Calculated properties

LDA on r2SCAN+rVV10 geometries run on short-circuited Rh/o-Hf0.5Zr0.5O2/Rh heterostructure (polar Pca2_1 phase, all layers (111)-oriented), 6 cation planes thick, ordered alloy, fcc Rh strained to fit the film, abrupt single-domain model, polarization counted from cubic fluorite, with 1/2 O removed and 1/2 F added for each outermost cation at its top interface, polarized away from the top interface (remark: not checked against measurements; includes any change in the interface's reconstruction) finished: energy change from the stoichiometric interface (relative to O2 and F2 at 0 K, uncorrected) = -0.25 eV per O replaced